{"compound": "Zn5Be2S7", "space_group": "R3m, #160", "system": "(0001)-plane biaxial strain: +2%", "method": "r²SCAN", "directional harmonic mean hole mass ⟨1/mh*⟩⁻¹ [m0]": 0.590, "strain energy [meV/atom]": 7.370, "average in-plane stress (σxx + σyy)/2 (tensile > 0) [GPa]": 3.164}
{"compound": "C12H4Cl4S4", "space_group": "P2_1/c, #14", "system": "under 3 GPa", "method": "rVV10", "remark": "doubtful", "directional harmonic mean hole mass ⟨1/mh*⟩⁻¹ [m0]": 4.861}
{"compound": "C6H2B2Cl2O4", "space_group": "P-1, #2", "system": "under 1 GPa", "method": "HSE06+D3(BJ)", "remark": "doubtful", "directional harmonic mean hole mass ⟨1/mh*⟩⁻¹ [m0]": 1.680}
{"compound": "MgSrPF", "space_group": "P4/nmm, #129", "method": "LDA (VWN)", "remark": "doubtful", "directional harmonic mean hole mass ⟨1/mh*⟩⁻¹ [m0]": 0.574}
{"compound": "cinnabar-type HgO", "system": "(10-10)-plane biaxial strain: -1.5%", "method": "r²SCAN+D4", "remark": "doubtful", "directional harmonic mean hole mass ⟨1/mh*⟩⁻¹ [m0]": 1.627}
{"compound": "Pb5Sr3O8", "space_group": "I4mm, #107", "method": "PBEsol", "remark": "doubtful", "directional harmonic mean hole mass ⟨1/mh*⟩⁻¹ [m0]": 1.809}
{"compound": "BaMg2Si2O7", "space_group": "C2/c", "system": "+2% uniaxial strain along [100], other dimensions held", "method": "r²SCAN+D3(BJ)-ATM+SOC", "directional harmonic mean hole mass ⟨1/mh*⟩⁻¹ [m0]": 5.766, "strain energy [meV/atom]": 1.638, "axial stress under uniaxial loading (tensile positive) [GPa]": 1.916}
{"compound": "CSe2", "space_group": "P4_2/mnm, #136", "method": "r²SCAN+D3(BJ)", "remark": "doubtful", "directional harmonic mean hole mass ⟨1/mh*⟩⁻¹ [m0]": 1.123}
{"compound": "C2Cl4N3P", "space_group": "Cmcm, #63", "system": "(001)-plane biaxial strain: +0.5%", "method": "rVV10", "directional harmonic mean hole mass ⟨1/mh*⟩⁻¹ [m0]": 1.747, "strain energy [meV/atom]": 0.123, "average in-plane stress (σxx + σyy)/2 (tensile > 0) [GPa]": 0.203}
{"compound": "Bi4Y2O9", "space_group": "C2/m, #12", "method": "EV93", "remark": "doubtful", "directional harmonic mean hole mass ⟨1/mh*⟩⁻¹ [m0]": 2.623}
{"compound": "InSbS2", "space_group": "R3m, #160", "system": "+1.5% biaxial strain in (0001), no Poisson relaxation", "method": "r²SCAN+rVV10", "directional harmonic mean hole mass ⟨1/mh*⟩⁻¹ [m0]": 0.487, "strain energy [meV/atom]": 3.241, "average in-plane stress (σxx + σyy)/2 (tensile > 0) [GPa]": 1.311}
{"compound": "CsNa2P", "space_group": "R-3m", "system": "on the lattice of CsNa2As", "method": "rMGGAC", "directional harmonic mean hole mass ⟨1/mh*⟩⁻¹ [m0]": 0.563}
{"compound": "LiNbO3-type SnZnO3", "space_group": "R3c, #161", "system": "(11-20)-plane biaxial strain: +1.5%", "method": "PBEsol+D3(BJ)", "directional harmonic mean hole mass ⟨1/mh*⟩⁻¹ [m0]": 2.400}
{"compound": "C22H24S2", "space_group": "P-1", "system": "at 0.5 GPa", "method": "LDA", "remark": "doubtful", "directional harmonic mean hole mass ⟨1/mh*⟩⁻¹ [m0]": 3.444}
{"compound": "ordered In0.5Sc0.5N", "space_group": "Pmc2_1, #26", "method": "TPSS", "directional harmonic mean hole mass ⟨1/mh*⟩⁻¹ [m0]": 1.603}
{"compound": "Cu2RbCsH4", "space_group": "F-43m, #216", "method": "PBEsol", "directional harmonic mean hole mass ⟨1/mh*⟩⁻¹ [m0]": 0.793}
{"compound": "CH6BF4N3", "space_group": "R3m, #160", "system": "under 1 GPa", "method": "rVV10", "directional harmonic mean hole mass ⟨1/mh*⟩⁻¹ [m0]": 3.253}
{"compound": "Nb2Rb3S11", "space_group": "C2/c, #15", "system": "in the K3Nb2S11 lattice", "method": "PBEsol", "remark": "doubtful", "directional harmonic mean hole mass ⟨1/mh*⟩⁻¹ [m0]": 6.964}
{"compound": "AlIn4P2As3", "space_group": "R3m, #160", "method": "SCAN", "directional harmonic mean hole mass ⟨1/mh*⟩⁻¹ [m0]": 0.103}
{"compound": "Ta2O5", "space_group": "C2/m", "system": "-0.75% biaxial strain in the (010) plane", "method": "WC", "directional harmonic mean hole mass ⟨1/mh*⟩⁻¹ [m0]": 1.242}
{"compound": "tetragonal HfSrO3", "method": "LDA", "remark": "doubtful", "directional harmonic mean hole mass ⟨1/mh*⟩⁻¹ [m0]": 2.422}
{"compound": "NiAs-type MgTe", "space_group": "P6_3/mmc, #194", "system": "+4.5% biaxial strain in (0001), no Poisson relaxation", "method": "TPSS", "directional harmonic mean hole mass ⟨1/mh*⟩⁻¹ [m0]": 0.270, "strain energy [meV/atom]": 35.38, "average in-plane stress (σxx + σyy)/2 (tensile > 0) [GPa]": 4.310}
{"compound": "C7H7ClN2O", "space_group": "P-1, #2", "method": "vdW-DF3-opt2", "remark": "doubtful", "directional harmonic mean hole mass ⟨1/mh*⟩⁻¹ [m0]": 4.191}
{"compound": "C6H9BrN2S2", "space_group": "C2/c, #15", "method": "r²SCAN+D3(BJ)", "remark": "doubtful", "directional harmonic mean hole mass ⟨1/mh*⟩⁻¹ [m0]": 7.226}